Computed values

Within GGA-PBEsol, the GdPdSb2 (1 0 0) surface [P4/nmm, no. 129] (8.8 Å thick film) is found to have an E_surf of 1.01 J/m^2.

the Ga3N2P (1 0 0) surface [C2, no. 5] (5.1 Å thick film) was studied in GGA-PBEsol, where its E_surf equals 1.13 J/m^2.

Within r²SCAN, the CaYZn4 (1 0 0) surface [Immm, no. 71] (8.8 Å thick film) is found to have an E_surf of 1.21 J/m^2.

the La2NSeF (1 1 0) surface [C2/m, no. 12] (7.6 Å thick film) was studied in GGA-PBEsol (remark: doubtful: the cells may differ in a second way, such as a distortion that only some of them made, so their differences needn't come from the stated change), where its E_surf equals 1.09 J/m^2.